Simulation summary

According to ωB97M-V//ωB97X-D3(BJ), gaseous WOCl4(NCMe) (name: (acetonitrile)tetrachlorooxotungsten) (remark: not checked against measurements; the ion may have a lower form) has an electron affinity (adiabatic, anion in loosely held pieces) of 3.59 eV.
According to r2SCAN-D4//ωB97X-D3(BJ), gaseous ZrBr2 (name: zirconium dibromide) (remark: not checked against measurements; a ground state's spin is unsure; this method's vertical and adiabatic electronic energies are in an impossible order, so at least one is poor) has an electron affinity E(optimized neutral) − E(optimized anion) of 1.19 eV.
At the B2GP-PLYP-D3(BJ)//ωB97X-D3(BJ) level, gaseous Fe(acac) (name: (acetylacetonato)iron) (remark: this method's mean absolute error is over its lab check's limit; a ground state's spin is unsure) shows an electron affinity E(optimized neutral) − E(optimized anion) of 0.45 eV.
At the ωB97M-V//ωB97X-D3(BJ) level, gaseous As(NH2)(NHtBu) (name: amido(tert-butylamido)arsenic) (remark: not checked against measurements) shows an electron affinity E(optimized neutral) − E(optimized anion) of 0.75 eV.
According to ωB97M-V//ωB97X-D3(BJ), gaseous MnCp(CO)(SMe2) (name: carbonyl(cyclopentadienyl)(dimethyl sulfide)manganese) (remark: not checked against measurements; a ground state's spin is unsure; spin-contaminated) has an electron affinity (adiabatic, anion in loosely held pieces) of 0.23 eV and a VDE (anion optimizes to a loose complex of fragments) of 1.10 eV.
At the ωB97M-V//ωB97X-D3(BJ) level, gaseous SbMe2(OiPr) (name: isopropoxodimethylantimony) (remark: not checked against measurements; the ion is at best metastable) shows an electron affinity E(optimized neutral) − E(optimized anion) of -0.23 eV and a vertical electron detachment energy of the anion of 0.44 eV.
According to ωB97M-V//ωB97X-D3(BJ), gaseous TaOF (name: fluorooxotantalum) (remark: not checked against measurements; spin-contaminated; lacks much of the ion's spin-orbit lowering) has an electron affinity E(optimized neutral) − E(optimized anion) of 1.67 eV.
According to B2GP-PLYP-D3(BJ)//ωB97X-D3(BJ), gaseous Cr(CO)4(NCMe) (name: (acetonitrile)tetracarbonylchromium) (remark: not checked against measurements; the ion may have a lower form; spin-contaminated) has an EA (adiabatic, to the rearranged anion) of 0.76 eV.
According to CCSD(T)//ωB97X-D3(BJ), gaseous TiCl3(OEt) (name: trichloro(ethoxo)titanium) (remark: not checked against measurements; a large triples correction) has an electron affinity E(optimized neutral) − E(optimized anion) of 2.04 eV and a vertical electron detachment energy of the anion of 2.61 eV.